## anion bond dissociation (InI⁻ → I + In⁻, gas phase)
ωB97M-V//ωB97X-D3(BJ) results
remark: not checked against measurements; an atom's spin-orbit lowering may be too small
energy of dissociation at 0 K: 3.55 eV